gas-phase reaction CoCp(CO) + cyclo[NHSiH2NHSiH2] → CoH(cyclo[NSiH2NHSiH2])Cp(CO), second reactant: a molecular model of a silazane ring of two Si; surface modeled: silicon nitride by ωB97X-D3(BJ) => Hirshfeld charge on the Co in the first reactant 0.15 e
gas-phase oxidative-addition pathway from Co(CO)3 + H2O to CoH(OH)(CO)3 by ωB97X-D3(BJ) => Hirshfeld charge on the Co in the first reactant 0.06 e, O-H distance (reacting bond in the second reactant) 0.96 Å, O-H Mayer bond order (reacting bond in the second reactant) 1.00, Hirshfeld charge on the O in the second reactant -0.33 e
gas-phase oxidative-addition pathway from Co(CH2CHCH2)(CO)2 + SiH4 to CoH(CH2CHCH2)(SiH3)(CO)2 by ωB97X-D3(BJ) => Hirshfeld charge on the Co in the first reactant -0.01 e, Si-H distance (reacting bond in the second reactant) 1.48 Å, Si-H Mayer bond order (reacting bond in the second reactant) 0.96, Hirshfeld charge on the Si in the second reactant 0.29 e
gas-phase oxidative-addition pathway from Co(CO)3 + CH3CH2I to Co(C2H5)I(CO)3 by ωB97X-D3(BJ) => Hirshfeld charge on the Co in the first reactant 0.06 e, C-I distance (reacting bond in the second reactant) 2.13 Å, C-I Mayer bond order (reacting bond in the second reactant) 1.03, Hirshfeld charge on the C at the reaction site in the second reactant -0.08 e
the gas-phase reaction CoCp(CO) + Si(OH)(NH2)3 → CoH(OSi(NH2)3)Cp(CO), second reactant: a molecular model of a silanol on nitride; surface modeled: silicon nitride by ωB97X-D3(BJ) => Hirshfeld charge on the Co in the first reactant 0.15 e, H-O distance (reacting bond in the second reactant) 0.96 Å, H-O Mayer bond order (reacting bond in the second reactant) 0.94